Q: What does r2SCAN+SOC give for Ta₂Si (ditantalum silicide) [I4/mcm] (+1.6% [100] uniaxial strain, lateral dimensions fixed)?
A: The density of states within about 0.2 eV of the Fermi energy is 0.404 states/eV per atom.

Task: estimate the HSE06 result for Co₂Cu₅Ni₅ [C2/m] (under biaxial strain of +0.75% in the (001) plane).
Answer: computed energy band gap 0.0 eV

Task: estimate the WC result for MgHF [Pmn2₁].
Answer: energy at which optical absorption first reaches 10 per micrometre 5.362 eV, 589 nm reflectivity 6.575 %, real part of the complex refractive index at 589 nm 1.690, extinction coefficient at 589 nm 0.000, real part of the complex refractive index at 193 nm 2.316 and extinction coefficient at 193 nm 1.048

Task: estimate the PBEsol+D3 result for Rb₂HgSe₂ [C2/m] (remark: doubtful: it includes the strain energy of another functional's geometry).
Answer: ΔEf -0.8 eV/atom

Q: What does LDA give for CsCl-type cobalt monosilicide [Pm3̄m]?
A: The density of states within about 0.2 eV of the Fermi energy is 1.035 states/eV per atom, the average vF is 2.405 10⁵ m/s, the spin polarization ratio near the Fermi energy is -24.42 % and the max. atomic spin moment ms is 0.181 μB.

Q: What does DSH give for C₄H₅N₃O₅ [P1̄] (under biaxial strain of -1.5% in the (001) plane)?
A: The computed lowest direct bandgap is 5.545 eV.

Q: What does PET-OMat-S+D3(BJ) (machine-learned potential) give for C₈H₁₀ [Pbca] (remark: without LO-TO splitting)?
A: The highest Γ-point phonon frequency is 3360 cm^-1.

Task: estimate the r2SCAN result for LiBaCoH₆ [F4̄3m].
Answer: volume per atom 11 Å^3/atom

Task: estimate the AM05 result for Ni3ZnO7 [R-3].
Answer: average electron effective mass 1.60 m₀

Q: What does r2SCAN give for Ti3PtAu2 [P4/mmm]?
A: The density of states within about 0.2 eV of the Fermi energy is 1.091 states/eV per atom, the spin polarization ratio near the Fermi energy is 34.36 % and the max. atomic spin moment ms is 1.011 μB.

Q: What does PET-MAD-S 1.6 (machine-learned potential) give for Au₃CuS₂ [I4₁/amd] (remark: without LO-TO splitting)?
A: The highest Γ-point phonon frequency is 377 cm^-1.

Task: estimate the PBEsol result for CsLaIn₂Cl₆ [R3].
Answer: ΔEf -1.7 eV/atom